Relaxed structures from a DFT study of these cases:
- Al on Ga's site with added H near the interface of amorphous SiO2 on β-Ga2O3(-201)
- Al on Ga's site near the interface of amorphous SiO2 on β-Ga2O3(-201)

They can include metastable forms and reference structures, such as a clean host or a free molecule. Learned potentials proposed many of the starting structures, and made any amorphous part.

A periodic cell (AlGa59O156Si33, charge +2), relaxed in r2SCAN:
249
Lattice="10.5862 0 0 0.3246 10.5813 0 0 0 27.0751" pbc="T T T"
Ga 4.112 6.819 0.298
Ga 8.011 0.582 0.365
Ga 10.278 2.882 0.628
Ga 1.775 4.752 0.679
O 9.793 1.102 0.847
O 3.526 5.155 0.86
O 5.835 7.157 0.905
O 8.069 9.384 0.895
O 1.434 3.026 1.136
O 8.989 6.533 1.065
O 2.077 0.322 1.226
Ga 6.394 8.824 1.287
O 10.784 8.872 1.271
O 6.965 1.623 1.422
O 3.051 7.983 1.387
O 4.13 2.372 1.477
O 6.312 4.471 1.468
O 5.156 10.095 1.521
O 9.095 3.844 1.592
O 0.86 5.95 1.712
Ga 4.572 4.08 2.211
Ga 0.166 0.071 2.272
Ga 5.331 1.201 2.322
Ga 7.458 3.227 2.297
Ga 6.599 6.099 2.335
Ga 9.052 8.441 2.26
Ga 2.487 2.084 2.401
Ga 1.493 7.536 2.421
Ga 3.536 9.595 2.395
Ga 9.713 5.445 2.535
O 7.214 7.988 2.975
O 0.803 1.509 3.329
O 1.724 9.302 3.331
O 9.539 10.039 3.265
O 3.499 0.727 3.448
O 3.003 3.66 3.42
O 5.101 5.666 3.409
O 10.064 7.274 3.416
O 5.798 2.863 3.455
O 7.975 5.308 3.462
O 6.361 0.106 3.658
O 8.53 2.283 3.683
O 4.53 8.541 3.694
O 10.718 4.384 3.775
O 2.322 6.543 3.817
Ga 8.043 0.594 4.145
Ga 10.238 2.673 4.188
Ga 1.859 4.812 4.215
Ga 6.201 9.035 4.229
Ga 4.056 6.866 4.256
Ga 5.608 3.064 5.248
Ga 1.571 9.402 5.207
Ga 3.417 0.923 5.274
Ga 7.796 5.189 5.29
Ga 9.969 7.297 5.265
O 5.084 1.404 5.889
O 7.277 3.54 5.914
O 9.464 5.654 5.935
O 1.041 7.772 5.892
O 3.226 9.84 5.883
O 0.076 0.02 6.003
O 7.896 0.69 6.046
O 6.604 6.377 6.047
O 8.756 8.48 5.994
O 2.263 2.127 6.058
O 10.088 2.804 6.08
O 4.47 4.238 6.101
O 1.707 4.912 6.1
O 3.88 7.024 6.12
O 6.03 9.14 6.074
Ga 0.704 1.548 7.049
Ga 9.423 10.027 6.987
Ga 6.112 0.336 7.064
Ga 8.318 2.438 7.083
Ga 2.904 3.653 7.071
Ga 10.52 4.53 7.092
Ga 5.071 5.774 7.096
Ga 2.114 6.654 7.074
Ga 7.227 7.888 7.053
Ga 4.258 8.783 7.11
O 7.633 9.632 8.037
O 9.505 1.2 8.093
O 1.125 3.29 8.115
O 3.316 5.412 8.135
O 0.576 6.053 8.139
O 5.483 7.544 8.124
O 2.716 8.185 8.142
O 6.777 1.819 8.183
O 8.95 3.953 8.199
O 4.912 10.321 8.161
O 1.699 0.489 8.315
O 10.401 8.952 8.263
O 3.909 2.606 8.36
O 6.089 4.743 8.396
O 8.234 6.836 8.358
Ga 9.969 7.253 8.77
Ga 1.515 9.387 8.812
Ga 3.385 0.928 8.906
Ga 5.602 3.043 8.894
Ga 7.779 5.151 8.937
Ga 7.499 9.736 9.831
Ga 9.325 1.363 9.941
Ga 1.005 3.376 9.959
Ga 3.161 5.523 9.969
Ga 5.301 7.677 9.955
O 9.158 10.244 10.427
O 0.419 1.758 10.579
O 2.654 3.869 10.595
O 4.823 6.022 10.607
O 7.018 8.061 10.564
O 3.185 1.104 10.748
O 9.812 7.277 10.654
O 1.319 9.427 10.669
O 5.554 3.204 10.771
O 10.398 4.542 10.796
O 2.029 6.751 10.762
O 4.221 8.883 10.77
O 7.615 5.348 10.905
O 8.187 2.451 10.971
O 6.196 0.118 11.079
Al 8.202 7.078 11.503
Ga 10.253 9.209 11.609
Ga 0.502 6.119 11.661
Ga 2.628 8.368 11.695
Ga 8.892 3.982 11.809
Ga 5.77 4.852 11.761
Ga 1.461 0.718 11.878
Ga 3.577 2.772 11.932
Ga 6.51 1.95 11.951
Ga 4.575 10.472 11.955
O 8.671 8.632 12.486
O 10.397 0.155 12.673
O 4.813 1.567 12.715
Ga 7.298 9.794 12.671
O 2.892 9.993 12.693
O 4.216 4.378 12.802
O 9.28 5.721 12.808
O 0.622 7.864 12.802
O 1.974 2.28 12.906
O 1.415 5.099 12.979
O 6.907 3.664 13.109
O 3.396 7.294 13.11
O 5.98 6.257 13.207
O 7.512 0.856 13.259
O 9.701 2.986 13.291
O 7.247 6.982 13.258
O 5.644 9.377 13.264
Ga 9.251 1.227 13.536
Ga 3.077 5.572 13.55
Ga 0.85 3.486 13.701
Ga 4.959 7.832 13.835
Si 8.528 6.235 14.163
Si 0.366 7.914 14.417
Si 6.876 3.82 14.765
O 9.437 7.369 14.849
O 0.725 9.386 14.948
O 7.843 5.122 15.073
O 1.341 6.844 15.092
O 0.673 4.144 15.405
O 9.298 0.601 15.482
O 7.535 2.512 15.461
O 5.428 4.043 15.459
O 4.899 7.278 15.513
O 3.058 5.241 15.57
Si 1.39 5.468 15.936
Si 0.489 10.489 16.097
O 1.186 1.147 16.28
Si 8.06 1.317 16.398
O 3.157 2.894 16.375
Si 4.107 4.19 16.374
O 3.943 9.439 16.836
O 6.897 0.341 16.91
Si 4.885 8.099 16.868
O 6.434 8.503 17.179
Si 2.118 2.06 17.299
O 0.895 5.833 17.396
O 0.38 9.644 17.441
O 8.929 1.781 17.654
O 4.406 4.679 17.881
O 4.245 7.239 18.086
Si 6.78 9.815 18.056
O 3.105 1.154 18.172
O 8.067 4.145 18.185
O 1.266 2.964 18.333
Si 3.822 10.192 18.288
O 9.122 6.429 18.72
Si 4.841 5.947 18.845
O 6.446 6.124 18.796
Si 10.741 6.27 18.779
O 5.371 10.156 18.838
Si 8.447 2.734 18.87
Si 0.957 9.258 18.927
Si 7.873 5.467 19.115
O 8.015 9.546 19.057
O 2.54 9.554 19.07
O 0.761 7.687 19.205
O 7.096 2.135 19.535
Si 0.615 3.463 19.756
O 0.53 5.08 19.789
O 9.709 2.837 19.859
O 10.549 10.119 19.873
O 4.28 5.882 20.349
Si 9.009 9.797 20.327
O 7.866 4.973 20.646
Si 6.934 1.543 21.058
O 1.417 3.047 21.062
O 8.093 0.44 21.168
O 5.473 0.889 21.253
O 9.124 8.528 21.32
O 3.312 10.284 21.72
Si 7.28 4.352 22.035
Si 4.374 5.59 21.968
O 7.312 2.736 22.065
Si 4.138 0.812 22.171
O 3.543 2.295 22.209
O 5.718 4.72 22.182
Si 2.334 3.332 22.365
O 3.013 4.798 22.363
O 0.903 8.772 22.542
Si 9.846 8.628 22.783
Si 2.173 9.772 22.828
O 4.51 6.888 22.926
O 8.265 4.906 23.175
O 1.19 0.576 23.308
O 9.292 9.979 23.502
O 9.341 7.317 23.586
O 4.593 0.484 23.683
O 1.449 3.093 23.724
O 3.082 9.19 24.026
Si 8.27 6.208 24.136
O 6.736 6.641 24.239
Si 0.909 1.715 24.396
Si 5.223 7.173 24.393
O 9.915 1.593 24.739
O 5.529 8.747 24.709
Si 4.419 9.891 24.657
Si 8.998 0.227 24.888
O 8.705 5.787 25.618
O 4.282 6.635 25.578
O 7.672 0.698 25.654
O 1.647 1.425 25.827
O 9.938 9.693 25.918
O 4.084 10.496 26.124
O 0.244 7.212 26.311
O 1.82 9.36 26.333
Si 2.258 0.167 26.663
O 10.717 4.621 26.711
Si 0.386 8.766 26.689
Si 9.79 6.029 26.762

A periodic cell (AlGa59O156Si33, charge +2), relaxed in r2SCAN:
249
Lattice="10.5862 0 0 0.3246 10.5813 0 0 0 27.0751" pbc="T T T"
Ga 8.02 0.609 0.344
Ga 4.117 6.828 0.292
Ga 10.294 2.909 0.592
Ga 1.788 4.776 0.662
O 9.798 1.135 0.83
O 3.533 5.176 0.884
O 5.842 7.18 0.882
O 8.077 9.41 0.87
O 9.003 6.57 1.045
O 1.435 3.063 1.149
O 2.074 0.357 1.215
Ga 6.401 8.85 1.24
O 10.794 8.902 1.245
O 6.975 1.652 1.399
O 6.322 4.5 1.442
O 3.058 8.011 1.357
O 4.135 2.397 1.455
O 5.162 10.12 1.481
O 9.11 3.876 1.555
O 0.867 5.986 1.676
Ga 0.178 0.101 2.244
Ga 4.587 4.101 2.197
Ga 9.062 8.463 2.227
Ga 5.339 1.226 2.288
Ga 7.474 3.258 2.26
Ga 6.612 6.129 2.307
Ga 2.498 2.111 2.391
Ga 1.498 7.567 2.394
Ga 3.545 9.622 2.362
Ga 9.73 5.474 2.504
O 7.224 8.015 2.945
O 9.549 10.067 3.231
O 0.818 1.527 3.318
O 1.74 9.328 3.303
O 3.517 0.751 3.425
O 5.81 2.894 3.425
O 3.027 3.674 3.424
O 7.992 5.339 3.426
O 5.123 5.691 3.397
O 10.084 7.305 3.387
O 6.367 0.14 3.624
O 8.541 2.32 3.652
O 0.149 4.415 3.742
O 4.539 8.571 3.663
O 2.334 6.566 3.785
Ga 8.054 0.626 4.097
Ga 10.253 2.704 4.149
Ga 1.876 4.837 4.191
Ga 4.067 6.896 4.222
Ga 6.212 9.065 4.187
Ga 3.44 0.958 5.248
Ga 5.613 3.107 5.211
Ga 7.809 5.231 5.248
Ga 9.987 7.33 5.233
Ga 1.592 9.435 5.173
O 5.103 1.447 5.87
O 7.284 3.585 5.879
O 9.479 5.686 5.899
O 1.057 7.807 5.862
O 8.773 8.531 5.929
O 3.243 9.877 5.858
O 0.1 0.058 5.958
O 7.919 0.726 5.998
O 2.284 2.162 6.033
O 10.114 2.839 6.04
O 6.617 6.418 6.008
O 6.043 9.184 6.035
O 4.476 4.271 6.08
O 1.718 4.947 6.075
O 3.886 7.06 6.088
Ga 9.451 10.055 6.934
Ga 6.137 0.364 7.026
Ga 0.732 1.576 7.008
Ga 8.348 2.47 7.006
Ga 2.123 6.695 7.045
Ga 7.248 7.942 6.995
Ga 2.912 3.688 7.051
Ga 10.541 4.568 7.06
Ga 5.076 5.819 7.053
Ga 4.27 8.824 7.08
O 9.534 1.233 8.025
O 7.657 9.676 8
O 6.83 1.844 8.139
O 1.141 3.331 8.096
O 3.32 5.452 8.113
O 0.591 6.095 8.116
O 5.498 7.587 8.079
O 2.737 8.217 8.124
O 4.931 10.36 8.139
O 8.967 3.976 8.154
O 10.433 9.001 8.224
O 1.713 0.521 8.292
O 3.918 2.633 8.335
O 6.087 4.78 8.343
O 8.276 6.906 8.254
Ga 5.63 3.058 8.787
Ga 7.799 5.228 8.799
Ga 9.992 7.308 8.754
Ga 1.543 9.418 8.812
Ga 3.395 0.956 8.9
Ga 9.372 1.379 9.845
Ga 7.529 9.766 9.802
Ga 1.02 3.439 9.943
Ga 3.137 5.587 9.938
Ga 5.317 7.763 9.9
O 9.184 10.287 10.386
O 0.421 1.82 10.548
O 4.828 6.096 10.546
O 7.029 8.103 10.507
O 2.687 3.912 10.571
O 9.832 7.364 10.622
O 3.157 1.122 10.738
O 5.657 3.153 10.676
O 7.665 5.455 10.686
O 4.227 8.93 10.748
O 1.354 9.462 10.667
O 10.439 4.641 10.776
O 2.056 6.805 10.79
O 6.196 0.125 11.05
O 8.317 2.366 11.137
Ga 5.722 4.833 11.508
Al 8.187 7.117 11.494
Ga 10.266 9.211 11.58
Ga 8.871 4.172 11.723
Ga 0.513 6.198 11.698
Ga 2.692 8.366 11.75
Ga 1.469 0.706 11.837
Ga 6.43 1.862 11.897
Ga 3.513 2.805 11.961
Ga 4.559 10.466 11.974
O 8.659 8.662 12.441
O 10.38 0.21 12.609
O 4.753 1.585 12.68
O 4.294 4.416 12.748
O 7.117 4.38 12.705
O 9.158 5.923 12.727
Ga 7.32 9.813 12.713
O 2.884 9.995 12.709
O 0.628 7.877 12.803
Ga 9.161 1.487 12.865
O 1.928 2.309 12.881
O 1.489 5.14 12.976
O 3.708 7.249 13.04
O 7.5 0.891 13.246
O 9.677 3.188 13.219
O 6.964 6.95 13.293
O 5.656 9.453 13.287
O 6.746 3.296 13.564
Ga 3.158 5.61 13.586
Ga 0.836 3.541 13.698
Ga 5.306 7.764 13.82
Si 8.286 6.333 14.097
Si 0.259 7.905 14.421
O 9.318 7.384 14.805
O 0.66 9.37 14.914
O 7.812 5.149 15.109
O 1.262 6.832 15.072
Si 6.892 3.807 15.179
O 0.64 4.141 15.404
O 4.965 7.196 15.471
O 3.023 5.24 15.615
O 9.168 0.406 15.679
O 5.408 4.083 15.738
O 7.551 2.52 15.828
Si 1.334 5.474 15.939
Si 0.386 10.411 16.122
O 1.092 1.08 16.308
O 3.058 2.863 16.393
Si 3.989 4.163 16.504
Si 8.067 1.188 16.584
Si 4.889 8.013 16.839
O 3.93 9.34 16.828
O 6.795 0.321 17.047
O 6.423 8.432 17.194
Si 2.046 1.969 17.307
O 0.844 5.829 17.402
O 0.43 9.481 17.428
O 8.935 1.601 17.869
O 4.198 4.599 18.04
O 4.239 7.144 18.044
O 3.075 1.055 18.126
Si 6.719 9.729 18.115
O 8.196 4.084 18.216
Si 3.782 10.092 18.283
O 1.222 2.87 18.369
O 6.408 5.946 18.73
Si 10.707 6.227 18.808
O 9.087 6.412 18.761
Si 4.798 5.886 18.879
Si 0.94 9.175 18.94
O 5.303 10.025 18.893
Si 8.485 2.682 18.971
Si 7.868 5.399 19.12
O 7.957 9.448 19.108
O 2.523 9.469 19.103
O 0.744 7.617 19.289
O 7.068 2.221 19.608
Si 0.623 3.408 19.795
O 0.51 5.021 19.79
O 10.517 10.069 19.846
O 9.722 2.791 19.995
Si 8.982 9.768 20.328
O 4.307 5.939 20.405
O 7.827 4.939 20.662
O 8.065 0.435 21.142
Si 6.914 1.555 21.09
O 1.506 3.026 21.063
O 5.437 0.926 21.233
O 9.109 8.521 21.347
O 3.283 10.329 21.737
Si 4.383 5.611 22.012
O 7.296 2.716 22.141
Si 7.267 4.335 22.068
Si 4.141 0.816 22.195
O 5.71 4.72 22.237
O 3.558 2.296 22.372
Si 2.351 3.346 22.403
O 3.02 4.815 22.395
O 0.895 8.799 22.565
Si 9.839 8.642 22.796
Si 2.165 9.796 22.849
O 4.521 6.912 22.967
O 8.263 4.922 23.183
O 1.187 0.588 23.369
O 9.27 10 23.493
O 9.35 7.335 23.615
O 4.688 0.39 23.651
O 1.402 3.134 23.726
O 3.092 9.194 24.025
Si 8.274 6.222 24.143
O 6.747 6.677 24.261
Si 0.868 1.761 24.404
Si 5.222 7.16 24.441
O 9.869 1.636 24.72
Si 4.421 9.891 24.675
Si 8.973 0.257 24.869
O 5.483 8.717 24.872
O 7.647 0.713 25.642
O 8.713 5.788 25.622
O 4.276 6.551 25.588
O 1.575 1.5 25.861
O 9.935 9.736 25.904
O 3.728 0.025 26.084
O 0.25 7.25 26.283
O 1.818 9.413 26.311
Si 2.233 0.232 26.647
O 0.158 4.65 26.686
Si 9.81 6.057 26.744
Si 0.388 8.804 26.662

A periodic cell (AlGa59O156Si33, charge +2), relaxed in r2SCAN:
249
Lattice="10.5862 0 0 0.3246 10.5813 0 0 0 27.0751" pbc="T T T"
Ga 4.119 6.817 0.299
Ga 8.02 0.584 0.366
Ga 10.291 2.884 0.617
Ga 1.786 4.755 0.675
O 9.802 1.105 0.842
O 3.536 5.157 0.873
O 5.844 7.16 0.898
O 8.081 9.385 0.894
O 1.443 3.032 1.139
O 9.002 6.538 1.06
O 2.087 0.325 1.222
Ga 6.405 8.828 1.28
O 10.796 8.874 1.264
O 6.976 1.627 1.422
O 3.063 7.987 1.382
O 4.141 2.373 1.475
O 6.319 4.474 1.463
O 5.166 10.098 1.51
O 9.109 3.847 1.583
O 0.873 5.957 1.705
Ga 4.584 4.081 2.213
Ga 0.181 0.068 2.259
Ga 5.342 1.203 2.321
Ga 7.471 3.232 2.289
Ga 6.606 6.105 2.325
Ga 9.064 8.44 2.256
Ga 2.501 2.084 2.397
Ga 1.506 7.539 2.419
Ga 3.55 9.597 2.389
Ga 9.73 5.449 2.525
O 7.224 7.99 2.972
O 0.824 1.5 3.316
O 1.742 9.3 3.329
O 9.555 10.041 3.256
O 3.518 0.726 3.446
O 3.017 3.658 3.423
O 7.987 5.312 3.442
O 5.12 5.671 3.419
O 10.076 7.278 3.415
O 5.809 2.871 3.454
O 6.375 0.109 3.653
O 8.543 2.289 3.676
O 4.544 8.544 3.688
O 0.146 4.387 3.766
O 2.338 6.542 3.812
Ga 8.06 0.597 4.131
Ga 10.262 2.667 4.161
Ga 1.874 4.814 4.211
Ga 6.213 9.04 4.227
Ga 4.069 6.872 4.258
Ga 5.614 3.082 5.246
Ga 1.595 9.396 5.207
Ga 3.443 0.921 5.273
Ga 7.806 5.198 5.259
Ga 9.975 7.307 5.267
O 5.109 1.415 5.885
O 7.29 3.554 5.909
O 9.472 5.657 5.924
O 1.054 7.767 5.887
O 3.248 9.839 5.884
O 0.103 0.003 6.011
O 7.926 0.694 6.034
O 10.144 2.77 6.043
O 8.766 8.499 5.985
O 2.295 2.121 6.064
O 4.466 4.25 6.096
O 1.716 4.916 6.098
O 6.629 6.374 6.069
O 3.885 7.038 6.123
O 6.04 9.151 6.072
Ga 0.74 1.529 7.047
Ga 8.367 2.398 7.019
Ga 10.573 4.521 7.047
Ga 7.233 7.922 7.049
Ga 9.453 10.018 7.003
Ga 6.13 0.354 7.066
Ga 2.923 3.648 7.085
Ga 5.053 5.797 7.091
Ga 2.104 6.668 7.091
Ga 4.266 8.796 7.132
O 7.649 9.666 8.036
O 9.539 1.183 8.091
O 1.165 3.287 8.119
O 9.028 3.903 8.075
O 3.296 5.427 8.142
O 5.491 7.561 8.137
O 6.814 1.842 8.176
O 0.561 6.056 8.158
O 2.723 8.188 8.16
O 4.935 10.338 8.169
O 1.73 0.478 8.328
O 8.236 6.876 8.338
O 10.426 8.934 8.276
O 3.936 2.604 8.368
O 6.063 4.768 8.372
Ga 7.821 5.128 8.588
Ga 9.962 7.257 8.841
Ga 3.406 0.931 8.939
Ga 5.628 3.054 8.891
Ga 1.528 9.387 8.856
Ga 7.488 9.832 9.831
Ga 9.369 1.337 9.947
Ga 1.077 3.371 9.967
Ga 3.09 5.591 9.97
Ga 5.32 7.713 9.975
O 9.185 10.222 10.412
O 8 4.846 10.47
O 0.46 1.761 10.569
O 2.715 3.897 10.607
O 6.995 8.213 10.608
O 4.708 6.105 10.657
O 9.742 7.301 10.713
O 1.333 9.443 10.713
O 3.184 1.133 10.778
O 5.591 3.222 10.76
O 1.996 6.81 10.824
O 4.234 8.955 10.758
O 10.549 4.524 10.909
O 6.214 0.23 11.094
O 8.294 2.339 11.109
O 7.114 5.776 11.096
Ga 10.251 9.215 11.639
Ga 5.603 4.822 11.743
Ga 0.471 6.173 11.731
Al 8.114 7.227 11.657
Ga 2.708 8.389 11.74
Ga 9.031 3.915 11.841
Ga 1.458 0.717 11.891
Ga 6.525 2.016 11.993
Ga 3.54 2.797 11.989
Ga 4.578 10.519 12
O 8.651 8.723 12.569
O 10.387 0.187 12.678
O 4.804 1.633 12.741
Ga 7.297 9.907 12.688
O 2.894 10.015 12.728
O 9.064 5.793 12.764
O 0.581 7.862 12.847
O 1.952 2.308 12.927
O 4.189 4.437 12.879
O 6.833 3.726 13.132
O 1.436 5.176 13.062
O 3.689 7.306 13.078
O 7.495 0.939 13.337
O 5.656 9.489 13.303
O 9.728 3.03 13.383
O 6.959 6.97 13.382
Ga 9.252 1.263 13.547
Ga 3.092 5.699 13.644
Ga 0.887 3.537 13.763
Ga 5.296 7.817 13.851
Si 8.285 6.309 14.146
Si 0.251 7.9 14.456
Si 6.832 3.839 14.794
O 9.332 7.344 14.845
O 0.622 9.381 14.959
O 7.786 5.131 15.116
O 1.284 6.874 15.13
O 9.263 0.627 15.493
O 7.478 2.535 15.501
O 5.374 4.067 15.473
O 0.677 4.151 15.47
O 4.946 7.22 15.491
O 3.033 5.296 15.633
Si 1.357 5.5 15.982
Si 0.436 10.491 16.108
O 1.148 1.143 16.278
Si 8.022 1.329 16.408
O 3.108 2.913 16.364
Si 4.068 4.2 16.403
Si 4.888 8.056 16.844
O 3.936 9.391 16.809
O 6.87 0.334 16.91
O 6.429 8.483 17.168
Si 2.091 2.053 17.289
O 0.868 5.862 17.44
O 0.346 9.643 17.454
O 8.898 1.777 17.667
O 4.379 4.646 17.922
Si 6.762 9.798 18.047
O 3.103 1.13 18.115
O 4.233 7.205 18.061
O 8.08 4.158 18.2
Si 3.806 10.166 18.25
O 1.258 2.945 18.351
O 6.427 6.11 18.811
Si 10.717 6.282 18.826
O 9.1 6.449 18.77
O 5.347 10.129 18.821
Si 8.437 2.74 18.88
Si 4.823 5.932 18.857
Si 0.935 9.264 18.937
O 2.521 9.553 19.049
Si 7.859 5.469 19.136
O 7.996 9.539 19.054
O 0.74 7.699 19.252
O 7.078 2.158 19.542
Si 0.603 3.456 19.768
O 0.509 5.073 19.813
O 9.699 2.825 19.873
O 10.528 10.133 19.881
Si 8.986 9.8 20.325
O 4.261 5.895 20.362
O 7.846 4.964 20.664
Si 6.905 1.549 21.053
O 1.415 3.039 21.07
O 8.055 0.436 21.165
O 5.434 0.908 21.221
O 9.107 8.531 21.319
O 3.283 10.296 21.715
Si 7.258 4.343 22.05
Si 4.357 5.594 21.978
O 7.282 2.727 22.08
Si 4.12 0.814 22.163
O 5.696 4.719 22.194
O 3.527 2.295 22.254
Si 2.318 3.336 22.379
O 2.995 4.803 22.374
O 0.888 8.777 22.547
Si 9.83 8.629 22.78
Si 2.157 9.777 22.831
O 4.501 6.892 22.937
O 8.246 4.895 23.188
O 1.177 0.577 23.327
O 9.273 9.978 23.501
O 9.328 7.314 23.58
O 4.616 0.452 23.655
O 1.421 3.103 23.732
O 3.077 9.191 24.018
Si 8.261 6.205 24.138
O 6.729 6.643 24.249
Si 0.886 1.723 24.403
Si 5.214 7.165 24.404
O 9.891 1.6 24.738
O 5.511 8.735 24.746
Si 4.415 9.89 24.65
Si 8.985 0.226 24.885
O 8.709 5.787 25.619
O 4.273 6.61 25.582
O 7.661 0.688 25.659
O 1.619 1.44 25.84
O 9.944 9.698 25.912
O 4.077 10.53 26.102
O 0.252 7.218 26.301
O 1.827 9.367 26.328
Si 2.254 0.18 26.656
O 0.144 4.626 26.705
Si 0.393 8.77 26.68
Si 9.801 6.033 26.754
